First-principles data

(100) orthorhombic ordered Cd0.5Hg0.5Te surface [Pmn2_1], thickness t = 9.2 Å | HSEsol | electron affinity 3.90 eV
(11-20) rhombohedral CuAl surface [R-3m], thickness t = 6.9 Å | PET-OMat-S (machine-learned potential) | surface energy 1.23 J/m²
hexagonal Pt6Si2Ge [P-6] | PET-OMat-S (machine-learned potential) | bulk modulus 193 GPa
RbBSe3 [P21/c], (001) surface, 8.9 Å film | PBEsol | surface energy 0.29 J/m²
orthorhombic Ni4Co2P3 [Amm2] | PET-OMat-S (machine-learned potential) | elastic Debye temperature 438.3 K
orthorhombic ordered Sc0.75In0.25N [Pmmm] | LDA | lattice constant a 3.173 Å | lattice constant b 4.482 Å | lattice constant c 6.308 Å | density 5.660 g/cm³ | mean distance to the nearest neighbour 2.216 Å | mean distance from Sc to its 6 nearest neighbours 2.227 Å
orthorhombic ZnSn3O4 [Pmm2], two-dimensional (2D) nanosheet, thickness 1 layer | LDA | cleavage energy 0.34 J/m²
monoclinic ordered SnSe0.75S1.25 [Cm], two-dimensional (2D) nanosheet, 2-layer | PBE+D3(BJ) | cleavage energy 0.36 J/m²